{"compound": "Ge(100)-(2×1), with one H on each dimer atom", "system": "reaction Ge-H* + AlMe2(OiPr) → Ge-Me* + AlHMe(OiPr) (ligand's swap with surface hydrogen), 1.28 nm² cell", "method": "r2SCAN+rVV10", "remark": "not checked against measurements", "adsorption energy of the reactant before it reacts (negative values mean binding) [eV]": -0.62, "reaction energy after desorption of the gaseous product, relative to the separated reactants [eV]": 0.14, "reaction energy excluding product desorption (separated reactants to adsorbed products) [eV]": -0.39, "product desorption energy [eV]": 0.53}
{"compound": "(101) face of α-cristobalite (SiO₂) bearing 4.9 single silanols (≡Si–OH) per square nanometre", "system": "reaction Zn-O-H* + SiH3(NiPr2) → Zn-O-SiH3* + HNiPr2 (next cycle's ligand exchange; following O-H* + ZnMe2 → O-ZnMe* + CH4 and then O-ZnMe* + H2O → O-Zn(OH)* + CH4; the grafted Zn is bonded to one O and one OH of the surface), simulation box cross-sectional area: 1.63 nm2", "method": "HSE06-D3(BJ)//r2SCAN+rVV10", "remark": "not checked against measurements; the reference surface relaxed to a lower form", "ΔE_ads of the pre-reaction complex (negative when bound) [eV]": -0.79, "ΔE from infinitely separated reactants to infinitely separated products [eV]": -0.56, "energy change on going from infinitely separated reactants to surface-bound products, before any desorb [eV]": -1.06, "gaseous product desorption energy [eV]": 0.49}